{"formula": "hexagonal Nb5Ga3B", "sg": "P6_3/mcm", "xc": "r²SCAN", "shear modulus μ [GPa]": 127, "elastic modulus [GPa]": 311}
{"formula": "triclinic Na6U2Mo4O21", "sg": "P-1", "xc": "HSE", "calculated electronic band gap [eV]": 4.09}